Computed values

Mg$_{2}$Ni$_{3}$As (P6$_{3}$/mmc, no. 194) by mBEEF → electronic density of states near the Fermi level (within about 0.4 eV) 0.474 states/eV per atom
MgV$_{3}$O$_{4}$F$_{4}$ (Pm, no. 6), neutral $\mathrm{Vac_{V}}$ defect (next to 6 O), supercell of 24 atoms by PBEsol → calculated maximum gap around the Fermi energy 2.010 eV, calculated HOMO-LUMO gap 0.000 eV
HfMoWO9 (P4mm) by HSE06 → calculated energy gap 0.00 eV
YCuF$_{6}$ (R$\bar{3}$, no. 148), $\mathrm{Zn_{Cu}}$ defect, 1-in-4 replacement by PBEsol → ΔE$_{sub}$ -1.08 eV
Ti$_{2}$MoBi (P4/mmm, no. 123), $\mathrm{Ta_{Ti}}$ defect, 1-in-16 replacement by optB88-vdW → electronic density of states near the Fermi level (within about 0.4 eV) 0.771 states/eV per atom
V$_{2}$Ru (P$\bar{3}$m1, no. 164), (11$\bar{2}$0)-oriented surface, 10.3 Å thin film by PBEsol+DMFT → highest long-lived on-site d-electron moment in the paramagnetic (PM) phase 0.443 μ_B, largest unscreened (instantaneous) d-shell local moment 2.011 μ_B, QP mass enhancement 1.338
monoclinic ScOF, (010)-oriented surface, 7.7 Å thin film by r2SCAN → surface energy per unit area 2.22 J/m2
calcium titanate-type MgAl$_{2}$O$_{4}$, $\mathrm{As_{O}}$ defect (next to 4 Al), 1-in-40 replacement by PBEsol → ΔE$_{sub}$ 10.52 eV
MgV$_{2}$Cl$_{6}$ (C2/m, no. 12) by LDA (remark: not the ground state; doubtful: it includes the strain energy of another functional's geometry) → E$_{form}$ -1.65 eV/atom
PtTeCl$_{2}$ (P2$_{1}$/m, no. 11), $\mathrm{Se_{Cl}}$ defect (1-fold site), 1-in-16 replacement by rVV10 (remark: doubtful: the moment doesn't fit the electron count, so bands are partly filled on this k-mesh) → total spin moment m$_{s}$ of the cell 0.833 μ_B, maximum site-projected spin moment 0.305 μ_B
LaNbMnGe$_{2}$ (I$\bar{4}$m2, no. 119) by rev-vdW-DF2 → electronic density of states near the Fermi level (within about 0.2 eV) 0.696 states/eV per atom, spin polarization P close to the Fermi level 27.98 %, maximum site-projected spin moment 2.468 μ_B
Sc3ZnAl2 (P4/mmm) by PBEsol → E$_{form}$ -0.45 eV/atom